{"formula": "MoVB2", "sg": "Pmc21", "xc": "LDA", "remark": "doubtful: it includes the strain energy of another functional's geometry", "energy of mixing from VB and MoB in the Pnma structure [meV/atom]": -22.34}